Calculated properties

## YPaO₄ (space group I4₁/amd, tetragonal)
r2SCAN+rVV10 results
formation enthalpy: -4.08 eV atom⁻¹